Computed values

At the PBEsol ΔSCF on r2SCAN+rVV10 geometries level, a Zr atom (in C6H17N2OZr; bonded to 2 N and O, and to 2 O of the surface) of the adsorbed product of the step O-Zr(NEtMe)3* + H2O → O-Zr(NEtMe)2(OH)* + HNEtMe (earlier: Zr(NEtMe)4 binds at O-H and loses NEtMe as HNEtMe) on (-111)-oriented monoclinic ZrO2 after surface hydroxylation (4.5 × 10¹⁴ OH/cm² in bridging sites) (adsorbed at an areal density of 0.75/nm²) (remark: its lab check passed, but had no case like this; its calibration, in a metal, may not carry over; the product may have lower forms; less sure for a transition metal in a compound) shows a core-level Zr 3d5/2 binding energy (from the vacuum level of the adsorbate-free surface, calibrated to one measured line) of 185.31 eV.

According to r2SCAN ΔSCF on r2SCAN+rVV10 geometries, a Zr atom (bonded to 4 Cl, and to O of the surface) of intact adsorbed ZrCl4 on α-cristobalite SiO2(101) with OSiMe3 and OH coverages of 2.4 and 2.4 nm⁻² (adsorbed at an areal density of 0.61/nm²) (remark: its lab check passed, but had no case like this; one of several forms of this termination; its calibration, in a metal, may not carry over; less sure for a transition metal in a compound) has a core-level Zr 3d5/2 binding energy (from the vacuum level of the adsorbate-free surface, calibrated to one measured line) of 187.87 eV.

At the PBEsol ΔSCF on r2SCAN+rVV10 geometries level, a Zr atom (bonded to 4 N, and to O of the surface) of intact adsorbed Zr(NMe2)4 on hydroxylated (0001) surface of α-Al2O3 with a bridging OH density of 15.3 nm⁻² (adsorbed at an areal density of 0.73/nm²) (remark: its lab check passed, but had no case like this; its calibration, in a metal, may not carry over; less sure for a transition metal in a compound) shows a core-level Zr 3d5/2 binding energy (from the vacuum level of the adsorbate-free surface, calibrated to one measured line) of 184.50 eV.

According to HSE06 ΔSCF on r2SCAN+rVV10 geometries, a Zr atom (in C11H24N3Zr; bonded to 3 N and 5 C, and to O of the surface) of reacted ZrCp(NMe2)3 (turned into C11H24N3Zr (with H from the slab, on O)) on Si(100)-(2×1) with every dimer capped by one OH and one H, the OH groups aligned on one side of the row (adsorbed at an areal density of 0.85/nm²) (remark: its lab check passed, but had no case like this; its calibration, in a metal, may not carry over; other products may be lower; less sure, as electrons probably drifted into a level that the hole pulls down; less sure for a transition metal in a compound) has a core-level Zr 3d5/2 binding energy (from the vacuum level of the adsorbate-free surface, calibrated to one measured line) of 185.38 eV.

At the RPBE ΔSCF on r2SCAN+rVV10 geometries level, a Zr atom (bonded to 4 N) of intact adsorbed Zr(NMe2)4 on bare Mo(110) (coverage 0.89 per nm²) (remark: its lab check passed, but had no case like this; its calibration, in a metal, may not carry over; less sure for a transition metal in a compound) shows a core-level Zr 3d5/2 binding energy (from the Fermi level, calibrated to one measured line) of 179.72 eV.

At the r2SCAN ΔSCF on r2SCAN+rVV10 geometries level, a Zr atom (bonded to 4 Br) of gaseous zirconium tetrabromide (ZrBr4) (one molecule in free space) (remark: its lab check passed, but lacked some of these elements; its calibration, in a metal, may not carry over; less sure for a transition metal in a compound) shows a core-level Zr 3d5/2 binding energy (from the vacuum level, calibrated to one measured line) of 188.80 eV.